DFT results

At the r2SCAN ΔSCF on r2SCAN+rVV10 geometries level, a surface Co atom (bonded to 9 Co, and to Cl and Zr of the adsorbate; 0.1 Å above the adsorbate-free surface's top heavy atom; one of 2 alike) beside intact adsorbed ZrCl4 on bare Co(0001) (coverage 1.19 per nm²) (remark: its lab check passed, but had no case like this; about the mean of a spin-split line) shows a Co 2p3/2 core-level shift with respect to the substrate line of -0.12 eV, an initial-state term of ΔE_B(Co 2p3/2) relative to the substrate line of -0.12 eV and a final-state term of ΔE_B(Co 2p3/2) relative to the substrate peak of 0.00 eV.